Simulation summary

IrHfCa (P4/nmm) by PBEsol → DOS within ~0.4 eV of EF 0.888 states/eV per atom
WNbV2Te8 (Pmm2) by r2SCAN+rVV10 → DOS within ~0.4 eV of EF 0.400 states/eV per atom, electron spin polarization in an energy window around EF 17.21 %, maximum local spin moment 1.287 Bohr magnetons
Ta4C2SbAs (P-6m2), As-site Ge, 1-in-4 replacement by r2SCAN → DOS within ~0.4 eV of EF 0.348 states/eV per atom
Ti4O5 (I4/m) by r2SCAN+SOC → DOS within ~0.4 eV of EF 0.493 states/eV per atom
Y3HfNi8 (R3m), neutral Y vacancy (next to 12 Ni and 4 Y), 36-atom cell by BEEF-vdW → DOS within ~0.4 eV of EF 0.785 states/eV per atom
SnYMg14 (P-6m2), neutral Mg vacancy (next to 10 Mg and 2 Sn), 32-site supercell by N12-SX → DOS within ~0.4 eV of EF 0.402 states/eV per atom
Al8Cu4Zr (C2/m), Al-site Cd (12-fold site), 1-in-16 replacement by HSEsol → DOS within ~0.4 eV of EF 0.264 states/eV per atom
CoMgK2H6 (P-3) by optPBE-vdW → DOS within ~0.4 eV of EF 0.288 states/eV per atom
Nb2FeS6, S-site Se (site 1 of 3) in a sheet, 1-in-18 replacement by PBEsol → DOS within ~0.4 eV of EF 0.415 states/eV per atom, electron spin polarization in an energy window around EF -55.67 %, total spin moment per cell 6.355 Bohr magnetons, maximum local spin moment 2.153 Bohr magnetons
In2CuAu7Sb2 (C2/m), neutral antisite Au on the In sublattice, 24-site supercell by HSE06 → DOS within ~0.4 eV of EF 0.335 states/eV per atom
AlPt4La2Si3 (C222), Si-site In (4-fold site), 1-in-9 replacement by r2SCAN+rVV10 → DOS within ~0.4 eV of EF 0.502 states/eV per atom
MoTaS4 (Pmma) by vdW-DF3-opt2 → DOS within ~0.4 eV of EF 0.490 states/eV per atom
Nb3TaZr2N6 (Pm) by SG4 → DOS within ~0.4 eV of EF 0.329 states/eV per atom
SnInAg14 (P4/mmm), neutral Ag vacancy (site 5 of 5), 32-site supercell by PBEsol → DOS within ~0.4 eV of EF 0.287 states/eV per atom
PdZn7 (Fm-3m) by r2SCAN → DOS within ~0.4 eV of EF 0.235 states/eV per atom
Zr6PtIn (Pm-3), W substituting for Zr, 1 in 24 by v2-sregTM → DOS within ~0.4 eV of EF 0.975 states/eV per atom